Computed values

In-Ga-Zn oxide (amorphous, 1:1:4 metal atomic ratio), O atom (bonded to 1 Ga and 3 Zn; 3.20 Å from the defect) at an O vacancy holding two H (charge +2; as one H on metal and a hydroxyl; the missing O was bonded to 2 Ga and 1 Zn; nearest metals Ga at 1.8 Å, Zn at 1.9 Å, Ga at 2.0 Å, Ga at 3.2 Å and Ga at 3.4 Å)
functional: HSE06 on r2SCAN geometries
remark: such values missed their lab check; a learned potential made the glass
quadrupole coupling C_Q of ¹⁷O: -2.16 MHz

In-Ga-Zn oxide (amorphous, 5:1:3 metal atomic ratio), O atom (bonded to 3 In; 3.47 Å from the defect) at interstitial H (charge -1; as a hydroxyl; nearest metals Zn at 2.6 Å, In at 2.8 Å, In at 2.9 Å, In at 3.1 Å and In at 3.1 Å)
functional: HSE06 on r2SCAN geometries
remark: such values missed their lab check; a learned potential made the glass; metals trap two of the electrons, and in HSE06 such forms are almost never as stable as charge +1; includes a lasting rearrangement of the glass
quadrupole coupling C_Q of ¹⁷O: 4.66 MHz

low-density a-InGaZnO<sub>4</sub> model with ρ = 5.24 g·cm⁻³, O atom (bonded to 1 In and 3 Zn; 3.15 Å from the defect) at interstitial H (charge -1; as a hydroxyl; nearest metals Zn at 2.4 Å, Ga at 2.6 Å, In at 2.6 Å, In at 2.7 Å and Ga at 2.9 Å)
functional: HSE06 on r2SCAN geometries
remark: such values missed their lab check; a learned potential made the glass; metals trap two of the electrons, and in HSE06 such forms are almost never as stable as charge +1
quadrupole coupling C_Q of ¹⁷O: 1.99 MHz

amorphous indium-zinc oxide (1:3 In:Zn), O atom (bonded to 2 In and 1 Zn; 3.09 Å from the defect) at an O vacancy holding one H (charge -1; as H on metal; the missing O was bonded to 4 Zn; nearest metals Zn at 1.3 Å, Zn at 1.7 Å, Zn at 1.7 Å, Zn at 2.8 Å and In at 3.3 Å)
functional: LAK on r2SCAN geometries
remark: such values missed their lab check; a learned potential made the glass; it may ionize in a larger cell; metals trap two of the electrons, and in HSE06 such forms are almost never as stable as charge +1; includes a lasting rearrangement of the glass
quadrupole coupling C_Q of ¹⁷O: 3.56 MHz

In-Ga-Zn oxide (amorphous, 2:1:2 metal atomic ratio), O atom (bonded to 3 In and 1 Ga; to 2 In and 1 Ga without the defect; 3.73 Å from the defect) at interstitial H (charge -1; as H on metal; nearest metals Zn at 1.6 Å, Ga at 1.8 Å, In at 3.0 Å, Zn at 3.5 Å and In at 3.5 Å)
functional: HSE06 on r2SCAN geometries
remark: such values missed their lab check; a learned potential made the glass; usually not the lowest form at this charge; includes a lasting rearrangement of the glass
quadrupole coupling C_Q of ¹⁷O: 4.29 MHz

In-Ga-Zn oxide (amorphous, 3:1:2 metal atomic ratio), O atom (bonded to 3 In and 1 Zn; 3.01 Å from the defect) at an O vacancy holding two H (charge +2; as one H on metal and a hydroxyl; the missing O was bonded to 2 In and 1 Ga; nearest metals In at 2.1 Å, In at 2.4 Å, Ga at 2.4 Å, Ga at 3.2 Å and Zn at 3.5 Å)
functional: HSE06 on r2SCAN geometries
remark: such values missed their lab check; a learned potential made the glass
quadrupole coupling C_Q of ¹⁷O: -2.79 MHz

amorphous In-Ga-Zn oxide (In:Ga:Zn = 10:1:1), O atom (bonded to 3 In; 3.06 Å from the defect) at interstitial H (charge +1; as a hydroxyl; nearest metals In at 2.5 Å, In at 2.7 Å, Zn at 2.7 Å, In at 2.9 Å and In at 3.1 Å)
functional: DFT-r2SCAN
remark: such values missed their lab check; a learned potential made the glass
quadrupole coupling C_Q of ¹⁷O: 3.96 MHz
field-gradient asymmetry η: 0.78

In-Ga-Zn oxide (amorphous, 2:3:1 metal atomic ratio), O atom (bonded to 1 In and 2 Ga at 1.86 to 2.21 Å), quenched structure 1, no defects
functional: r2SCAN with semicore states
remark: such values missed their lab check; a learned potential made the glass
quadrupole coupling C_Q of ¹⁷O: 5.06 MHz

amorphous indium-zinc oxide (1:1 In:Zn), O atom (bonded to 3 In and 1 Zn; 2.59 Å from the defect) at interstitial H (charge -1; as H on metal; nearest metals Zn at 1.6 Å, In at 1.9 Å, Zn at 2.4 Å, Zn at 2.7 Å and In at 2.8 Å)
functional: LAK on r2SCAN geometries
remark: such values missed their lab check; a learned potential made the glass; usually not the lowest form at this charge
quadrupole coupling C_Q of ¹⁷O: 2.13 MHz

amorphous Ga-Zn oxide (Ga:Zn = 1:1), O atom (bonded to 4 Zn; 3.97 Å from the defect) at interstitial H (charge -1; as H on metal; nearest metals Ga at 1.6 Å, Zn at 2.4 Å, Ga at 3.0 Å, Ga at 3.2 Å and Zn at 3.3 Å)
functional: LAK on r2SCAN geometries
remark: such values missed their lab check; a learned potential made the glass; usually not the lowest form at this charge
quadrupole coupling C_Q of ¹⁷O: -2.61 MHz

amorphous In-Ga-Zn oxide (In:Ga:Zn = 4:2:3), O atom (bonded to 3 In and 1 Ga at 1.84 to 2.56 Å), defect-free, quenched sample 2
functional: LAK on r2SCAN geometries
remark: such values missed their lab check; a learned potential made the glass
quadrupole coupling C_Q of ¹⁷O: -3.62 MHz

In-Ga-Zn oxide (amorphous, 2:1:1 metal atomic ratio), O atom (bonded to 3 In and 1 Ga; 2.41 Å from the defect) at interstitial H (charge -1; as a hydroxyl; nearest metals Zn at 2.5 Å, Zn at 2.6 Å, Ga at 2.7 Å, In at 2.8 Å and Ga at 3.0 Å)
functional: DFT-r2SCAN
remark: such values missed their lab check; a learned potential made the glass; the structure isn't a minimum in HSE06; metals trap two of the electrons, and in HSE06 such forms are almost never as stable as charge +1; includes a lasting rearrangement of the glass
quadrupole coupling C_Q of ¹⁷O: -4.50 MHz
field-gradient asymmetry η: 0.55